Simulation summary

Q: What does r²SCAN+rVV10 give for Bi2LaInO6 (R3) (remark: doubtful: it includes the strain energy of another functional's geometry)?
A: The formation energy from the elements is -2.1 eV/atom.

Task: estimate the r²SCAN+D3(BJ) result for HfSn2S6 (C2/m, monoclinic).
Answer: ρ 4.905 g cm⁻³, average distance from each atom to its closest neighbor 2.550 Å, unit cell dimension a 13.39 Å, unit-cell edge length b 3.640 Å, c-axis lattice parameter 8.758 Å and ∠(a, c) of the conventional cell 105.3 deg

Task: estimate the DFT (r2SCAN) result for SrCo3B (Imma, orthorhombic).
Answer: calculated E_gap 0.0 eV

Q: What does DFT-PBEsol give for ordered Mg0.25Cd0.75Te (P-4m2, tetragonal) (at the lattice parameters of MgZn3Te4)?
A: The direction-averaged hole mass m_h (harmonic mean) is 0.239 m₀.